Simulation summary

According to r²SCAN+rVV10 shifted to the HSE06 gap, C4H4N6O4 (P21/c) has a long-wavelength refractive index of 2.05, an electronic contribution to the dielectric constant of 4.22, an optical constant n at 589 nm of 2.33, a static electronic birefringence of 0.981, a Δn at 589 nm of 1.467 and a direct optical absorption onset E<sub>onset</sub> at 1 μm⁻¹ of 2.63 eV.
At the r²SCAN shifted to the HSE06 gap level, GdSeF (P4/nmm) shows a long-wavelength refractive index of 2.52, an electronic contribution to the dielectric constant of 6.33, an optical constant n at 589 nm of 2.75, a static electronic birefringence of 0.220, a Δn at 589 nm of 0.354 and a direct optical absorption onset E<sub>onset</sub> at 1 μm⁻¹ of 2.24 eV.
At the r²SCAN+rVV10 shifted to the HSE06 gap level, HgAlTeBr (P3m1) shows a long-wavelength refractive index of 2.37, an electronic contribution to the dielectric constant of 5.60, an optical constant n at 589 nm of 2.56, a static electronic birefringence of 0.052, a Δn at 589 nm of 0.089 and an Abbe's number of 8.2.
According to r²SCAN+U+rVV10 shifted to the HSE06 gap, Tl<sub>2</sub>FeBr<sub>2</sub>F<sub>2</sub> (C2/m) has a long-wavelength refractive index of 2.07, an electronic contribution to the dielectric constant of 4.28, an optical constant n at 589 nm of 2.15, a static electronic birefringence of 0.065, a Δn at 589 nm of 0.080 and an Abbe's number of 19.
At the r²SCAN+rVV10 shifted to the HSE06 gap level, C<sub>14</sub>H<sub>34</sub>N<sub>4</sub>O<sub>4</sub> (P-1) shows a long-wavelength refractive index of 1.59, an electronic contribution to the dielectric constant of 2.51, an optical constant n at 589 nm of 1.60, a static electronic birefringence of 0.070, a Δn at 589 nm of 0.074 and an Abbe's number of 64.
At the r²SCAN shifted to the HSE06 gap + SOC level, Tl2H2Te (R-3m) shows a long-wavelength refractive index of 3.45, an electronic contribution to the dielectric constant of 11.9, an optical constant n at 589 nm of 3.74, a static electronic birefringence of 0.027, a Δn at 589 nm of 0.362 and a direct optical absorption onset E<sub>onset</sub> at 1 μm⁻¹ of 1.19 eV.
According to r²SCAN+rVV10 shifted to the HSE06 gap, Tl<sub>3</sub>Re<sub>2</sub>NBr<sub>10</sub> (I4/mmm) has a long-wavelength refractive index of 2.36, an electronic contribution to the dielectric constant of 5.59, an optical constant n at 589 nm of 2.62, a static electronic birefringence of 0.087, a Δn at 589 nm of 0.037 and a direct optical absorption onset E<sub>onset</sub> at 1 μm⁻¹ of 1.97 eV.
According to r²SCAN+rVV10 shifted to the HSE06 gap, C<sub>12</sub>H<sub>10</sub>N<sub>4</sub>O<sub>6</sub> (C2/c) has a long-wavelength refractive index of 1.87, an electronic contribution to the dielectric constant of 3.51, an optical constant n at 589 nm of 1.98, a static electronic birefringence of 0.452, a Δn at 589 nm of 0.529 and an Abbe's number of 8.6.